DFT results

| Compound | Space group | Functional | Mass density [g/cc] | Energy above the lowest-energy combination of other phases [meV atom⁻¹] | Cohesive energy Ec [eV atom⁻¹] |
|---|---|---|---|---|---|
| Ag3KSe2 | C2/m | r2SCAN+rVV10 | 6.15 | -4 | 3.14 |